With LDA, we obtain for a neutral interstitial Li atom (Li(i)) in ordered Hf0.5Zr0.5O2 (space group P-4m2) (supercell size: 24 atoms, reference: pure elements) (remark: doubtful: it includes the strain energy of another functional's geometry) a defect formation energy of 1.27 eV. With PBEsol+D3(BJ), we obtain for a neutral H vacancy in RbMgH3 (space group Pm-3m) (40-atom cell, from the pure elements) (remark: doubtful: it includes the strain energy of another functional's geometry) a defect formation energy of 1.78 eV. With PBE, we obtain for a neutral vacancy on the W sublattice (VW) in TaW2 (space group Fmmm) (Ta-rich limit, 36-atom supercell under -1.2% (001) biaxial strain ({110} of the parent cubic lattice)) a defect formation energy of 4.01 eV. With MACE-MPA-0 (machine-learned potential), we obtain for a neutral vacancy on the Si sublattice (VSi) (site 1 of 8) in Pt3Ni5Si8 (space group Pm) (supercell size: 32 atoms, reference: pure elements) a defect formation energy of 1.42 eV. With r2SCAN+D3(BJ), we obtain for a neutral N interstitial in Mg (space group Fm-3m) (27-atom cell, from the pure elements) (remark: doubtful: it includes the strain energy of another functional's geometry) a defect formation energy of -1.64 eV. Calculations on a neutral Zr vacancy (8-fold site) in Zr5Bi3As (space group P63/mcm) (36-atom cell, from the pure elements) with PET-MAD-S 1.6 (machine-learned potential) yield a defect formation energy of 0.93 eV. With r2SCAN+rVV10, we obtain for a neutral interstitial F atom (F(i)) in 4H-SiC (space group P63mc) (in the carbon-rich limit, using a cell of 32 atoms) (remark: doubtful: it includes the strain energy of another functional's geometry) a defect formation energy of 2.02 eV. With PBEsol, we obtain for a neutral vacancy on the Nb sublattice (VNb) in NbP (space group I41md) (in the phosphorus-rich limit, using a cell of 36 atoms) (remark: doubtful: it includes the strain energy of another functional's geometry) a defect formation energy of 2.69 eV. Calculations on the neutral vacancy (VTi) in fcc Ti (supercell size: 36 atoms, reference: pure elements) with PBEsol yield a defect formation energy of 2.14 eV. Experiment gives Ti (P63/mmc) a vacancy formation energy of 1.27 eV. With SevenNet-0 (machine-learned potential), we obtain for a neutral O interstitial in TaNbN2 (space group P-6m2) (36-atom cell, from the pure elements) a defect formation energy of 0.35 eV. Calculations on a neutral vacancy on the Mo sublattice (VMo) in ordered W0.5Mo0.5Si2 (space group P4/mmm) (supercell size: 24 atoms, reference: pure elements) with r2SCAN (remark: doubtful: it includes the strain energy of another functional's geometry) yield a defect formation energy of 4.38 eV. With PBEsol, we obtain for a neutral vacancy on the Hf sublattice (VHf) in HfMoN2 (space group P-6m2) (supercell size: 32 atoms, reference: pure elements) a defect formation energy of 3.50 eV. With PBEsol, we obtain for a neutral vacancy on the Nb sublattice (VNb) (site 1 of 2) in K3TaNb2O9 (space group P4mm) (supercell size: 30 atoms, reference: pure elements) (remark: doubtful: it includes the strain energy of another functional's geometry) a defect formation energy of 16.75 eV. With SevenNet-0 (machine-learned potential), we obtain for a neutral interstitial O atom (O(i)) in BC8 Si (supercell size: 32 atoms, reference: pure elements) a defect formation energy of -2.87 eV. Calculations on neutral antisite Si on the Sn sublattice (SiSn) in SnSi2Ge3 (space group Imm2) (supercell size: 30 atoms, reference: pure elements) with PBE yield a defect formation energy of -0.24 eV. Calculations on a neutral vacancy on the Ta sublattice (VTa) (11-fold site) in Ta5Si3 (space group Fmmm) (in the silicon-rich limit, using a cell of 32 atoms) with PET-MAD-S 1.6 (machine-learned potential) yield a defect formation energy of 2.15 eV.